DFT results

K2VBr6 [Fm-3m], neutral vacant K site, 36-atom supercell, referenced to the pure elements by r2SCAN meta-GGA => formation energy E_f 4.25 eV
In3GaP3Sb [Amm2], neutral vacant P site (next to 1 Ga and 3 In), 32-atom supercell, referenced to the pure elements by r²SCAN+D3(BJ) (remark: doubtful: it includes the strain energy of another functional's geometry) => formation energy E_f 2.91 eV
Zr2O [P312], neutral vacant O site (site 3 of 5), 36-site supercell, μ_Zr at the Zr-rich limit by HSE06 hybrid DFT (remark: doubtful: it includes the strain energy of another functional's geometry) => formation energy E_f -0.72 eV
YScCu [P31m], neutral vacant Sc site, 27-atom supercell, referenced to the pure elements by r²SCAN+D3(BJ) => formation energy E_f 1.89 eV
Na2LiTaS4 [P-42m], neutral vacant Li site, 32-atom supercell, referenced to the pure elements by SevenNet-0 (machine-learned potential) => formation energy E_f 2.67 eV
Zn4Al3 [P6_3/m], neutral Zn-on-Al antisite, 28-site supercell, μ_Al at the Al-rich limit by r2SCAN meta-GGA (remark: doubtful) => formation energy E_f -0.19 eV
CaAg6In6 [C2/m], neutral vacant In site (site 2 of 3), 26-atom supercell, referenced to the pure elements by HSE06 hybrid DFT (remark: doubtful: it includes the strain energy of another functional's geometry) => formation energy E_f 1.01 eV
Ge8S3Se5 [P1], neutral S-on-Se antisite (site 3 of 4), 32-atom cell, from the pure elements by rVV10 => formation energy E_f -0.33 eV
ZrPd5Ga [P4/mmm], neutral Zr vacancy, 28-atom cell, from the pure elements by r2SCAN meta-GGA => formation energy E_f 5.37 eV
In7N2PAs4 [Imm2], neutral P-on-In antisite (site 5 of 7), 28-atom supercell, referenced to the pure elements by r²SCAN+D3(BJ)-ATM => formation energy E_f 0.80 eV
Zr4Mo4CN7 [Pm], neutral N self-interstitial, 32-atom supercell, referenced to the pure elements by PET-OMAD-S (machine-learned potential) => formation energy E_f 0.46 eV
Ag2FeGeSe4 [Pmn2_1], neutral vacant Se site (site 3 of 3), 32-atom supercell, referenced to the pure elements by TM (remark: doubtful: it includes the strain energy of another functional's geometry) => formation energy E_f 1.77 eV
Rh4Pt [I4/m], neutral vacant Rh site, 30-site supercell, μ_Pt at the Pt-rich limit by r2SCAN meta-GGA => formation energy E_f 1.42 eV
KMgAgSe2 [Cmme], neutral K-on-Ag antisite, 30-atom supercell, referenced to the pure elements by N12 => formation energy E_f -0.88 eV
Cu2GaAlTe4 [I-42m], neutral Al vacancy, 32-atom cell, from the pure elements by MACE-MPA-0 (machine-learned potential) => formation energy E_f 1.84 eV
In2Al3P5 [Cm], neutral vacant Al site (site 1 of 3), 30-atom supercell, referenced to the pure elements by GGA-PBEsol => formation energy E_f 3.65 eV
KThCuS3 [Cmcm], neutral vacant Cu site, 36-atom supercell, referenced to the pure elements by GGA-PBEsol => formation energy E_f 1.65 eV
Mg8LaZn4 [I4/mmm], neutral H interstitial, 52-atom cell, from the pure elements by vdW-DF2 (remark: doubtful: it includes the strain energy of another functional's geometry) => formation energy E_f -0.20 eV
WPt5 [Cmmm], neutral W vacancy, 36-atom cell, Pt-rich by r²SCAN+SOC (remark: doubtful: it includes the strain energy of another functional's geometry) => formation energy E_f -0.03 eV
Mg2Zn5Te7 [Imm2], neutral vacant Mg site, 28-atom supercell, referenced to the pure elements by GGA-PBEsol => formation energy E_f 3.27 eV
Au14CuGe [Amm2], neutral Au vacancy (site 1 of 7), 32-atom cell, from the pure elements by r2SCAN meta-GGA => formation energy E_f 0.48 eV
Ba3Ru2BiO9 [P-3m1], neutral O vacancy (next to 2 Ru), 30-atom cell, from the pure elements by r2SCAN meta-GGA => formation energy E_f 3.89 eV
Zr6MnIn2 [P-62m], neutral In-on-Zr antisite (14-fold site), 27-atom supercell, referenced to the pure elements by GGA-PBEsol => formation energy E_f 0.11 eV
In5Ga3TeSe7 [Pm], neutral Ga-on-Se antisite (site 4 of 7), 32-atom cell, from the pure elements by vdW-DF2 (remark: doubtful: it includes the strain energy of another functional's geometry) => formation energy E_f 1.81 eV
Fe2CoNi [Cm], neutral vacant Fe site (next to 9 Fe and 3 Ni), 36-atom supercell, referenced to the pure elements by r²SCAN+rVV10 (remark: doubtful: it includes the strain energy of another functional's geometry) => formation energy E_f 1.79 eV
HfSn3S4Se4 [P3m1], neutral vacant Se site (site 1 of 4), 36-atom supercell, referenced to the pure elements by rev-vdW-DF2 => formation energy E_f 1.13 eV
PbSnO3 [C2/c], neutral vacant Sn site (site 1 of 2), 40-atom supercell, referenced to the pure elements by r²SCAN+rVV10 => formation energy E_f 6.98 eV
BaZnIn [C2/m], neutral In self-interstitial, 24-atom supercell, referenced to the pure elements by HSE06 hybrid DFT (remark: doubtful: it includes the strain energy of another functional's geometry) => formation energy E_f 0.18 eV
Ga8TeSe3S4 [Pm], neutral Ga-on-Se antisite (site 2 of 3), 32-atom cell, from the pure elements by PET-OMat-S (machine-learned potential) (remark: doubtful: it includes the strain energy of another functional's geometry) => formation energy E_f 2.87 eV
CrSi2 [Fddd], neutral Cr-on-Si antisite, 36-site supercell, μ_Si at the Si-rich limit by PET-OMat-S (machine-learned potential) => formation energy E_f 2.00 eV
InGa6P3As4 [P1], neutral vacant As site (site 1 of 4), 28-atom supercell, referenced to the pure elements by PET-OMat-S (machine-learned potential) => formation energy E_f 2.95 eV
NbV2Ga2 [P4/mbm], neutral vanadium-on-Nb antisite, 30-atom supercell, referenced to the pure elements by SOGGA11 (remark: doubtful: it includes the strain energy of another functional's geometry) => formation energy E_f 0.04 eV